Simulation summary

Compound  Symmetry  Case  Functional  Remark  Result
AlAuBr3Cl  -  Se substitutional on Br (Se(Br)) (site 2 of 3) in a sheet, 1 in 18  GGA-PBEsol  doubtful  E_vac − E_VBM 6.44 eV
C3W2Zr2 (11-20) surface  R-3m  6.3 Å film  HSE12s  -  work function φ 3.35 eV
AlGe7Zr4  C2  neutral Al-on-Ge antisite (Al(Ge)) (site 2 of 5), 48-atom cell  HSE12s  -  D(E) averaged from about 0.4 eV below to about 0.4 eV above E_F 0.194 states/eV per atom
CoRuSi2Y2  P-4m2  neutral Y vacancy (V(Y)), 24-atom cell, from the pure elements  r²SCAN+rVV10  doubtful: it includes the strain energy of another functional's geometry  energy of formation 3.63 eV
Al2La3O7  I4/mmm  Sn substitutional on Al (Sn(Al)), 1 in 8  r²SCAN  -  substitution energy E_sub 6.96 eV
Al2Cu5V  Pmmm  neutral Al-on-Cu antisite (Al(Cu)) (next to 8 Cu), 32-atom cell  HSE  -  D(E) averaged from about 0.4 eV below to about 0.4 eV above E_F 0.190 states/eV per atom; total spin moment per cell 0.000 μ_B; maximum atom-resolved spin moment 2.325 μ_B
GeNSr2Zn (010) surface  P21/m  3.8 Å film  HSE  -  E_vac − E_VBM 2.61 eV
Ni8Ru (110) surface  I4/mmm  10.5 Å film  HSE  doubtful: the cells may be in different spin or electronic states, so their differences needn't come from the stated change  work function φ 4.15 eV